First-principles data

When WMoO4 in P-6m2 (-1% biaxial strain in the (0001) plane) is calculated with PBE+D3(BJ), the (0001) out-of-plane strain is 0.343 %.

When rocksalt MgS is calculated with LDA, the polycrystalline shear modulus in the Voigt-Reuss-Hill approximation is 63.15 GPa, the VRH Young's modulus is 150.2 GPa, the elastic constant C11 is 168.4 GPa, the elastic constant C12 is 36.38 GPa and the elastic constant C44 is 61.31 GPa.

We ran optB88-vdW on TaMnB₂ in Amm2, No. 38 and found that its net magnetic moment μ is 0.4 Bohr magnetons per atom.

When MoSeTe in R3m, No. 160 (biaxial ε_∥ = +2.4%, (0001) plane) is calculated with LDA, the lowest zone-center optical phonon frequency (negative if imaginary) is 139.5 cm^-1.

When Na₃SbSeS₃ in R3m, No. 160 (biaxial ε_∥ = -0.75%, (0001) plane) is calculated with MACE-MPA-0 (machine-learned potential), the cell volume per atom is 25 Å³ per atom.

When GaInN2 in C2/m is calculated with PET-OMAD-S (machine-learned potential), the cell volume per atom is 11 Å³ per atom.

When ordered AlP₀.₅As₀.₅ in R3m, No. 160 (biaxial ε_∥ = -0.5%, (0001) plane) is calculated with r²SCAN, the cell volume per atom is 22 Å³ per atom.

When 15R-ZnS (biaxial ε_∥ = -1%, (0001) plane) is calculated with LDA, the computed energy band gap is 1.8 eV. Measurements on unstrained ZnS (phase not stated) find a band gap of 3.66 eV (direct, bulk).

We ran rigid-ion Morse (force field) on MgSiO₃ in C2/m, No. 12 (+0.75% [010] uniaxial strain) and found that its strain energy per atom is 0.516 meV/atom and its uniaxial stress σ (positive in tension) is 2.162 GPa.

When WMoBi₂Br₂ in P6̄m2, No. 187 is calculated with rev-vdW-DF2, the density of states within about 0.2 eV of the Fermi energy is 1.039 states/eV per atom, the spin polarisation near the Fermi level is 14.04 % and the largest local magnetic moment (spin contribution) is 0.439 μ_B.

When K2NiF4-type Ba₂PbO₄ (+3.6% shear deformation between [001] and [110]) is calculated with PBE, the average nearest-neighbour interatomic distance is 2.290 Å.

We ran HSE06@PBE on Al₄AsPSb₂ in Pm, No. 6 and found that its computed direct gap E_g,dir is 1.405 eV.

We ran LDA on RbVCrO₆ in Imma, No. 74 (under an applied pressure of 6 GPa) and found that its cell volume per atom is 12 Å³ per atom.

We ran PBEsol on TiPtSi₂ in Pm, No. 6 (+3% [100] uniaxial strain) and found that its cell volume per atom is 15 Å³ per atom.

When Sn₃Sb in Pmmm, No. 47 is calculated with PET-OMat-S (machine-learned potential) (remark: doubtful), the formation energy is 0.0 eV atom⁻¹.

We ran SevenNet-l3i5+D3(BJ) (machine-learned potential) on Cd₂SnGeO₆ in R3, No. 146 and found that its incompressibility is 163 GPa.

We ran PET-OMat-S (machine-learned potential) on MoCSi in I4mm, No. 107 (biaxial ε_∥ = +1.6%, (001) plane) and found that its lowest zone-center optical phonon frequency (negative if imaginary) is 173.4 cm^-1.

We ran PBEsol on Mg₄CdZnAs₄ in Pm, No. 6 (remark: doubtful) and found that its CBM effective mass is 0.05 mₑ.

We ran HSE06@PBE on Li2TaPO6 in P4/m (at 4 GPa) and found that its computed direct gap E_g,dir is 4.741 eV.

When HfZrCN in Pm is calculated with PET-OMat-S (machine-learned potential), the polycrystalline shear modulus in the Voigt-Reuss-Hill approximation is 160.7 GPa, the VRH Young's modulus is 392.4 GPa, the polycrystalline Poisson's ratio ν (Hill average) is 0.221, the longitudinal acoustic velocity (polycrystalline average) is 6.723 km s⁻¹, the shear sound speed (polycrystalline) is 4.022 km s⁻¹ and the elastic-constant Debye temperature T_D is 573.1 K.

When InAlPSb in Pmm2, No. 25 (biaxial ε_∥ = -1%, (001) plane) is calculated with PBE, the cell volume per atom is 28 Å³ per atom.

We ran r²SCAN+D3(BJ)-ATM+SOC on IrO2 in Pa-3 (+2% biaxial strain in the (111) plane) (remark: doubtful) and found that its density of states within about 0.4 eV of the Fermi energy is 0.587 states/eV per atom.

When TiS₂ in P3̄m1, No. 164 (biaxial ε_∥ = +0.5%, (0001) plane) is calculated with GFN1-xTB (tight binding) (remark: doubtful: it relaxed to a cell whose proportions differ from the given one's by over 8%), the density of states within about 0.2 eV of the Fermi energy is 0.379 states/eV per atom, the average Fermi velocity is 0.994 10⁵ m/s, the strain energy per atom is 0.429 meV/atom and the average of the two in-plane principal stresses (tension taken as positive) is 0.618 GPa.

We ran PBEsol on a freestanding sheet of GeTe and found that its conduction band minimum below the vacuum level is 3.5 eV.